First-principles data

With r²SCAN, we obtain for delafossite LaCuO2 (R-3m) (+1.5% biaxial strain in the (11-20) plane) (remark: doubtful) an orientationally averaged effective hole mass (harmonic average) of 2.107 m0. Calculations on SrBi$_{2}$PbO$_{6}$ (#146) (lattice fixed to that of SrBi$_{2}$TiO$_{6}$) with HSE06 yield a calculated energy band gap of 3.15 eV. Calculations on NbV$_{4}$Pd$_{5}$ (#123) with LDA yield a D(E) averaged from about 0.2 eV below to about 0.2 eV above E$_{F}$ of 1.006 states/eV per atom. Calculations on Sn$_{3}$GeO$_{8}$ (#47) (+1% (010) biaxial strain, out-of-plane dimension fixed) with LDA yield an orientationally averaged effective hole mass (harmonic average) of 1.669 m0. With HSE06+D3, we obtain for face-centered cubic Ar (under 4.5 GPa) an average volume per atom of 26.6 Å³ per atom. With HSE06+D3, we obtain for C$_{2}$H$_{6}$Cl$_{2}$SO (#4) a calculated minimum direct energy gap of 3.869 eV. Calculations on Sc$_{8}$Au$_{6}$CdIn (#12) with r²SCAN yield a D(E) averaged from about 0.4 eV below to about 0.4 eV above E$_{F}$ of 0.727 states/eV per atom. Calculations on CdZrCu$_{4}$ (#216) with HSE06 yield a calculated energy band gap of 0.00 eV. Calculations on Mg$_{3}$HgZn$_{4}$S$_{8}$ (#156) with HSE06 yield a calculated minimum direct energy gap of 2.221 eV and an orientationally averaged effective hole mass (harmonic average) of 0.593 m0. Calculations on Cu$_{3}$Ag$_{3}$Sn$_{2}$Bi$_{2}$ (#6) with r²SCAN yield a calculated energy band gap of 0.00 eV. With r²SCAN+rVV10, we obtain for Mn$_{2}$FeNi$_{9}$ (#164) an average volume per atom of 10.9 Å³ per atom. With TASK, we obtain for COS (#160) an orientationally averaged effective hole mass (harmonic average) of 5.140 m0. With N12, we obtain for NiMoO$_{4}$ (#63) (moments aligned in the same direction) an average volume per atom of 12.4 Å³ per atom. With PET-MAD-S 1.6 (machine-learned potential), we obtain for SnMgS$_{2}$ (#122) an average volume per atom of 27.6 Å³ per atom. With r²SCAN, we obtain for Li$_{2}$CdPbO$_{4}$ (#65) a density ρ of 7.204 g cm⁻³ and a mean nearest-neighbour distance of 2.120 angstrom. With r²SCAN, we obtain for HfZrS$_{2}$Se$_{2}$ (#1) (remark: doubtful: it includes the strain energy of another functional's geometry) a ΔE relative to the Cm configuration of 0.055 meV per atom.